Calculated properties

Within DFT (r2SCAN), Si_i in silicon-I (net charge 0 e) (remark: such values missed their lab check; one k-point can split like atoms by about 0.3 eV; the frozen core may make Si's shifts 10 to 20% too large) is found to have an initial-state Si 2p binding-energy shift from the perfect crystal (mean over 2 atoms 1.2 Å from the defect's centre) of 0.23 eV, an initial-state Si 2p binding-energy shift from the perfect crystal (mean over 2 atoms 2.3 Å from the defect's centre) of 0.46 eV, an initial-state Si 2p binding-energy shift from the perfect crystal (mean over 2 atoms 2.8 Å from the defect's centre) of -0.08 eV, an initial-state Si 2p binding-energy shift from the perfect crystal (mean over 2 atoms 3.5 Å from the defect's centre) of 0.27 eV, an initial-state Si 2p binding-energy shift from the perfect crystal (mean over 2 atoms 3.6 Å from the defect's centre) of 0.18 eV and an initial-state Si 2p binding-energy shift from the perfect crystal (mean over 2 atoms 4.0 Å from the defect's centre) of -0.03 eV.